With r²SCAN+rVV10, we obtain for Zr(NEtMe)4 adsorbed on bare AlN(10-10) (molecular adsorption, coverage 0.59 nm⁻²) (remark: partly dissociated, with a bond stretched by over 18%) a deformation energy of the surface of 1.95 eV, an adsorbate strain energy (distortion/interaction analysis) of 5.54 eV, an adsorbate-slab interaction energy, excluding deformation energies of -13.37 eV and a nonlocal dispersion contribution to the adsorption energy of -1.34 eV. Calculations on EtI adsorbed on amorphous SiO2 with 4.1 F per nm² (molecular adsorption, coverage 0.69 nm⁻²) with r²SCAN+rVV10 (remark: one small patch, and a learned potential made the glass; the surface is metastable, as it has a lower form) yield a deformation energy of the surface of 0.01 eV, an adsorbate strain energy (distortion/interaction analysis) of 0.00 eV, an adsorbate-slab interaction energy, excluding deformation energies of -0.48 eV and a nonlocal dispersion contribution to the adsorption energy of -0.33 eV. With r²SCAN+rVV10, we obtain for HNMe2 adsorbed on hydroxylated α-Al2O3(0001), with 15.3 bridging OH per nm² (coverage 0.73 per nm², intact) a deformation energy of the surface of 0.05 eV, an adsorbate strain energy (distortion/interaction analysis) of 0.01 eV, an adsorbate-slab interaction energy, excluding deformation energies of -0.69 eV and a nonlocal dispersion contribution to the adsorption energy of -0.21 eV. With r²SCAN+rVV10, we obtain for atomic F adsorbed on fluorinated anatase TiO2(101), with 5.2 terminal F and 5.2 bridging F per nm² (coverage 0.86 per nm²) a deformation energy of the surface of 1.68 eV, an adsorbate-slab interaction energy, excluding deformation energies of -2.49 eV, a nonlocal dispersion contribution to the adsorption energy of -0.13 eV, a ΔZPVE upon adsorption of 0.06 eV and a highest-frequency harmonic mode of the adsorbate of 491 cm^-1. With r²SCAN+rVV10, we obtain for iPrOH adsorbed on bare monoclinic HfO2(-111) (molecular adsorption, coverage 0.76 nm⁻²) a deformation energy of the surface of 0.48 eV, an adsorbate strain energy (distortion/interaction analysis) of 0.20 eV, an adsorbate-slab interaction energy, excluding deformation energies of -2.35 eV and a nonlocal dispersion contribution to the adsorption energy of -0.35 eV. With r²SCAN+rVV10, we obtain for CHF3 adsorbed on hydroxylated wurtzite ZnO(10-10), with 3.0 terminal OH, 3.0 bridging OH and 3.0 H2O per nm² (coverage 0.75 per nm², intact) a deformation energy of the surface of 0.01 eV, an adsorbate strain energy (distortion/interaction analysis) of 0.00 eV, an adsorbate-slab interaction energy, excluding deformation energies of -0.37 eV, a nonlocal dispersion contribution to the adsorption energy of -0.17 eV, a ΔZPVE upon adsorption of 0.02 eV and a highest-frequency harmonic mode of the adsorbate of 3140 cm^-1. Calculations on TiI4 on clean NiSi(010) (Pnma setting, b the shortest axis) (molecular adsorption, coverage 0.89 nm⁻²) with r²SCAN+rVV10 (remark: partly dissociated, with a bond stretched by over 18%; the thin slab distorts; the surface is metastable, as it has a lower form; at best metastable, as a reacted form is lower in r2SCAN+rVV10) yield a deformation energy of the surface of 0.47 eV, an adsorbate strain energy (distortion/interaction analysis) of 4.29 eV, an adsorbate-slab interaction energy, excluding deformation energies of -7.69 eV, a nonlocal dispersion contribution to the adsorption energy of -1.00 eV, a ΔZPVE upon adsorption of 0.00 eV and a highest-frequency harmonic mode of the adsorbate of 236 cm^-1. With r²SCAN+rVV10, we obtain for Ru(acac)3 adsorbed on β-Si3N4(0001) with 6.0 F and 6.0 NH per nm² (coverage 0.67 per nm², intact) a deformation energy of the surface of 0.03 eV, an adsorbate strain energy (distortion/interaction analysis) of 0.08 eV, an adsorbate-slab interaction energy, excluding deformation energies of -0.81 eV and a nonlocal dispersion contribution to the adsorption energy of -0.65 eV.